Calculated properties

- nickel monoaluminide (NiAl) (space group Pm-3m, no. 221), lithium diffusion by exchange with a vacancy, substitutional on the Al site, paired with V_Al: r2SCAN (remark: this method missed its lab check; an upper bound) extrinsic diffusion activation energy (fixed vacancy concentration) 2.16 eV